Computed values

Within DFT (LDA), Sc3NSe3 in P-62m is found to have an electronic DOS in a window of about ±0.2 eV centered on the Fermi energy of 0.077 states/eV per atom.
cubic zirconium nitride was studied in DFT-PBEsol, where its electronic DOS in a window of about ±0.2 eV centered on the Fermi energy equals 0.328 states/eV per atom and its mean Fermi velocity ⟨vF⟩ equals 10.39 10⁵ m/s.
TaMo in Cmmm (+2.25% biaxial strain in the (100) plane, other dimensions held) was studied in DFT-PBE, where its electronic DOS in a window of about ±0.2 eV centered on the Fermi energy equals 0.782 states/eV per atom, its mean Fermi velocity ⟨vF⟩ equals 6.128 10⁵ m/s, its E_strain equals 25.71 meV atom⁻¹ and its mean in-plane stress (negative in compression) equals 10.40 GPa.
ordered W0.5Mo0.5O3 in P4/mmm (under an applied pressure of 2.5 GPa) was studied in DFT-PBEsol, where its electronic DOS in a window of about ±0.2 eV centered on the Fermi energy equals 0.090 states/eV per atom.
Within DFT-PBEsol, tetragonal perovskite CsAgF3 ((001) biaxial strain, ε = +4.5%) is found to have an electronic DOS in a window of about ±0.2 eV centered on the Fermi energy of 0.195 states/eV per atom.
CsVO2 in P4/mmm was studied in DFT-PBEsol (remark: not the ground state), where its electronic DOS in a window of about ±0.2 eV centered on the Fermi energy equals 1.008 states/eV per atom, its mean Fermi velocity ⟨vF⟩ equals 2.234 10⁵ m/s, its spin polarization near the Fermi level equals 71.61 % and its maximum site-projected spin moment equals 2.456 μB.
Within DFT-r2SCAN, TaW in Cmme is found to have an electronic DOS in a window of about ±0.2 eV centered on the Fermi energy of 0.688 states/eV per atom and a mean Fermi velocity ⟨vF⟩ of 5.995 10⁵ m/s.
Pd3Au3Al2 in R-3m (lattice parameters set to Pd3Au3Sn2 values) was studied in DFT-PBE, where its electronic DOS in a window of about ±0.2 eV centered on the Fermi energy equals 0.386 states/eV per atom.
CoAuSb4 in C2/m was studied in DFT-PBE, where its electronic DOS in a window of about ±0.2 eV centered on the Fermi energy equals 0.578 states/eV per atom.
Within optB88-vdW, VHfTaSe6 in P3m1 ((0001) biaxial strain, ε∥ = +3%, ε⊥ = 0) is found to have an electronic DOS in a window of about ±0.2 eV centered on the Fermi energy of 0.485 states/eV per atom, a spin polarization near the Fermi level of 43.37 % and a maximum site-projected spin moment of 1.347 μB.
HfVNb2N4 in P2/m ((100) biaxial strain, ε∥ = +1.6%, ε⊥ = 0) was studied in DFT-PBE, where its electronic DOS in a window of about ±0.2 eV centered on the Fermi energy equals 0.567 states/eV per atom, its E_strain equals 10.66 meV atom⁻¹ and its mean in-plane stress (negative in compression) equals 9.709 GPa.
ErNiSb in F-43m was studied in DFT-PBE (remark: doubtful), where its electronic DOS in a window of about ±0.2 eV centered on the Fermi energy equals 1.537 states/eV per atom and its spin polarization near the Fermi level equals -80.59 %.
Within DFT (LDA), TaVCrC in P-3m1 (at 3 GPa) is found to have an electronic DOS in a window of about ±0.2 eV centered on the Fermi energy of 0.719 states/eV per atom.
Within PBE+D3(BJ), Mo2N (dimolybdenum nitride) in R-3m is found to have an electronic DOS in a window of about ±0.2 eV centered on the Fermi energy of 0.571 states/eV per atom and a mean Fermi velocity ⟨vF⟩ of 4.086 10⁵ m/s.
MnSe (manganese selenide) in P6_3/mmc was studied in DFT (LDA) (remark: not the ground state), where its electronic DOS in a window of about ±0.2 eV centered on the Fermi energy equals 1.031 states/eV per atom, its mean Fermi velocity ⟨vF⟩ equals 2.626 10⁵ m/s, its spin polarization near the Fermi level equals -40.59 % and its maximum site-projected spin moment equals 2.699 μB.
In the lab, unstrained VPt3 (phase not stated) shows an ordered moment of 1 μB (for V, 1.7 K, atomically ordered). D022 VPt3 in I4/mmm (under uniaxial strain of -2% in the [110] direction) was studied in optB88-vdW, where its electronic DOS in a window of about ±0.2 eV centered on the Fermi energy equals 0.858 states/eV per atom, its mean Fermi velocity ⟨vF⟩ equals 3.370 10⁵ m/s, its spin polarization near the Fermi level equals 28.77 % and its maximum site-projected spin moment equals 0.629 μB.
NbSnS3Se in P3m1 was studied in DFT-PBE, where its electronic DOS in a window of about ±0.2 eV centered on the Fermi energy equals 0.417 states/eV per atom.
Within DFT-PBE, Hf2Ti2NbN5 in R3m (-0.5% biaxial strain in the (0001) plane) is found to have an electronic DOS in a window of about ±0.2 eV centered on the Fermi energy of 0.367 states/eV per atom, an E_strain of 0.753 meV atom⁻¹ and a mean in-plane stress (negative in compression) of -2.302 GPa.
Within DFT (LDA), VSnS4 in P2/m (+1.6% uniaxial strain along [001]) is found to have an electronic DOS in a window of about ±0.2 eV centered on the Fermi energy of 0.534 states/eV per atom, a spin polarization near the Fermi level of 23.02 %, a maximum site-projected spin moment of 0.448 μB, an E_strain of 2.113 meV atom⁻¹ and an axial stress under uniaxial loading (tensile positive) of 2.142 GPa.
TiCu in P-6m2 (under an applied pressure of 1.5 GPa) was studied in DFT-PBEsol, where its electronic DOS in a window of about ±0.2 eV centered on the Fermi energy equals 1.051 states/eV per atom and its mean Fermi velocity ⟨vF⟩ equals 2.977 10⁵ m/s.
Within LDA (VWN), a 2D form of TiSnSe4 (strained +1% along both in-plane axes) (remark: doubtful) is found to have an electronic DOS in a window of about ±0.2 eV centered on the Fermi energy of 0.221 states/eV per atom.
Within DFT-PBE, ZrRuGe2Si2 in C2 (remark: doubtful) is found to have an electronic DOS in a window of about ±0.2 eV centered on the Fermi energy of 0.230 states/eV per atom.
Within WC, NbTaSi in Ima2 is found to have an electronic DOS in a window of about ±0.2 eV centered on the Fermi energy of 0.627 states/eV per atom.
Within DFT-r2SCAN, fcc platinum is found to have an electronic DOS in a window of about ±0.2 eV centered on the Fermi energy of 1.783 states/eV per atom and a mean Fermi velocity ⟨vF⟩ of 4.306 10⁵ m/s.